Calculated properties

| formula | case | functional | remark | result |
|---|---|---|---|---|
| free-standing (001) slab of monoclinic (P21/c) ZrO2 with 6 cation layers | 2 × 1 lateral supercell, no passivation, Gd_Zr ×2 and V_O ×1 per 54 Å² cell, dopants in the mid-slab layers | r²SCAN+rVV10 | not checked against measurements; includes the doped film's leaving its phase | solution energy (taking up bixbyite Gd2O3 and giving off monoclinic ZrO2) 0.102 eV per Gd; magnitude of the change on doping in the vacuum-level step 0.02 eV |
| a free-standing (010) film of 6 cation layers cut from polar orthorhombic (Pca21) HfO2 | polar axis c, 2×1 cell, bare, doped with 2 Gd for Hf and 1 O vacancy per 53 Å² cell, dopants in the second cation layer at the face with the higher vacuum level before doping | r²SCAN on r²SCAN+rVV10 geometries | not checked against measurements | solution energy (taking up bixbyite Gd2O3 and giving off monoclinic HfO2) -0.357 eV per Gd; change on doping in the vacuum-level step (face with the higher vacuum level before doping minus face with the lower vacuum level before doping) -0.47 eV |